First-principles data

Calculations on Y2MnGa3 in P63/mmc with HSE06 (remark: doubtful: it includes the strain energy of another functional's geometry) yield a formation enthalpy of -0.58 eV/atom.
Calculations on ScCu5 in P6/mmm with r2SCAN yield a lattice constant a of 4.838 Å and a lattice parameter c of 4.046 Å.
With r2SCAN0, we obtain for V_Al (q = 0) (site 1 of 2) in ordered AlTa0.5Nb0.5O4 in Cm (36-atom supercell) (remark: doubtful) a calculated largest gap near E_F of 3.294 eV.
With PBEsol, we obtain for the (110) facet of ordered W0.5Mo0.5GeSi in P4/mmm (film thickness 9.2 Å) a work function φ of 4.42 eV.